DFT (PBEsol) predicts that Pb3STe2 (C2/m) has a length of lattice vector a of 7.666 Å, a length of lattice vector b of 4.426 Å, a unit-cell parameter c of 10.83 Å, a density of 8.214 g/cm³, a mean nearest-neighbor separation of 3.094 Å and an average bond length from Te to its 6 closest atoms of 3.203 Å.